formula & symmetry & system & method & remark & result \\
\hline
Ti2O(PO4)2 & #2 & free carriers (electrons) & HSE06 with spin–orbit coupling & The electrons are so heavy that they may hop rather than move in bands, which the calculation assumes & maximum S²σ/τ at 300 K 3.3 ×10¹⁰ W/(m K² s); maximum S²σ/τ at 600 K 5.4 ×10¹⁰ W/(m K² s); maximum S²σ/τ at 900 K 6.1 ×10¹⁰ W/(m K² s) \\
cubic perovskite RbHgF3 & Pm-3m & electrons & r²SCAN with spin–orbit coupling & The undoped crystal's own electrons and holes change the coefficient by 10 μV/K or more up to 10¹⁸ per cm³ at 900 K, and the second set's often at heavier doping and lower temperature too. Those values hang on the gap, and on giving electrons and holes the same relaxation time. r2SCAN usually makes a gap too narrow. HSE06 gives these bands a gap of 2.21 eV & maximum S²σ/τ at 300 K 2.6 ×10¹⁰ W/(m K² s); maximum S²σ/τ at 600 K 7.1 ×10¹⁰ W/(m K² s); maximum S²σ/τ at 900 K 13 ×10¹⁰ W/(m K² s) \\
MgAl2Se4 & I-4 & electrons & HSE06 with spin–orbit coupling & - & largest ratio of power factor to scattering time at 300 K with a thermopower of at least 100 μV/K in magnitude 4.5 ×10¹⁰ W/(m K² s); largest ratio of power factor to scattering time at 600 K with a thermopower of at least 100 μV/K in magnitude 25 ×10¹⁰ W/(m K² s) \\
Pb2PdBr6 & P21/c & holes & r²SCAN with spin–orbit coupling & The undoped crystal's own electrons and holes change the coefficient by 10 μV/K or more up to 10¹⁸ per cm³ at 900 K, and the second set's often at heavier doping and lower temperature too. Those values hang on the gap, and on giving electrons and holes the same relaxation time. r2SCAN usually makes a gap too narrow. HSE06 gives these bands a gap of 2.34 eV & maximum S²σ/τ at 300 K 7.9 ×10¹⁰ W/(m K² s); maximum S²σ/τ at 600 K 9.5 ×10¹⁰ W/(m K² s); maximum S²σ/τ at 900 K 9.2 ×10¹⁰ W/(m K² s) \\
wurtz-stannite CZSiS & - & positive charge carriers (holes) & HSE06 with spin–orbit coupling & - & largest ratio of power factor to scattering time at 300 K with a thermopower of at least 100 μV/K in magnitude 5.3 ×10¹⁰ W/(m K² s) \\
LaGaTiO5 & C2/c & holes & HSE06 with spin–orbit coupling & - & maximum S²σ/τ at 300 K 19 ×10¹⁰ W/(m K² s); maximum S²σ/τ at 600 K 37 ×10¹⁰ W/(m K² s); maximum S²σ/τ at 900 K 43 ×10¹⁰ W/(m K² s) \\
Sr2GeSe2S2 & #40 & positive charge carriers (holes) & r²SCAN with spin–orbit coupling & - & maximum S²σ/τ at 300 K 11 ×10¹⁰ W/(m K² s); maximum S²σ/τ at 600 K 17 ×10¹⁰ W/(m K² s); maximum S²σ/τ at 900 K 18 ×10¹⁰ W/(m K² s) \\
Sr2MgBiP & #36 & free carriers (electrons) & HSE06 with spin–orbit coupling & - & maximum S²σ/τ at 300 K 3.7 ×10¹⁰ W/(m K² s); maximum S²σ/τ at 600 K 12 ×10¹⁰ W/(m K² s); maximum S²σ/τ at 900 K 24 ×10¹⁰ W/(m K² s) \\
PtGeSeS2 & #12 & free carriers (electrons) & HSE06 with spin–orbit coupling & - & largest ratio of power factor to scattering time at 300 K with a thermopower of at least 100 μV/K in magnitude 2.6 ×10¹⁰ W/(m K² s); largest ratio of power factor to scattering time at 600 K with a thermopower of at least 100 μV/K in magnitude 7.6 ×10¹⁰ W/(m K² s); largest ratio of power factor to scattering time at 900 K with a thermopower of at least 100 μV/K in magnitude 33 ×10¹⁰ W/(m K² s) \\
ordered Ba0.75Sr0.25O & #65 & positive charge carriers (holes) & r²SCAN with spin–orbit coupling & - & largest ratio of power factor to scattering time at 300 K with a thermopower of at least 100 μV/K in magnitude 14 ×10¹⁰ W/(m K² s) \\
Ag3SbSe2S2 & #5 & positive charge carriers (holes) & r²SCAN with spin–orbit coupling & The undoped crystal's own electrons and holes change the coefficient by 10 μV/K or more up to 10¹⁸ per cm³ at 600 K and up to 10¹⁹ at 900 K, and the second set's often at heavier doping and lower temperature too. Those values, of which some even have their sign reversed, hang on the gap, and on giving electrons and holes the same relaxation time. r2SCAN usually makes a gap too narrow. HSE06 gives these bands a gap of 1.07 eV & maximum S²σ/τ at 300 K 14 ×10¹⁰ W/(m K² s); maximum S²σ/τ at 600 K 32 ×10¹⁰ W/(m K² s); maximum S²σ/τ at 900 K 44 ×10¹⁰ W/(m K² s) \\
chalcopyrite zinc tin nitride & - & free carriers (electrons) & HSE06 with spin–orbit coupling & - & maximum S²σ/τ at 300 K 1.3 ×10¹⁰ W/(m K² s); maximum S²σ/τ at 600 K 3.6 ×10¹⁰ W/(m K² s); maximum S²σ/τ at 900 K 6.5 ×10¹⁰ W/(m K² s) \\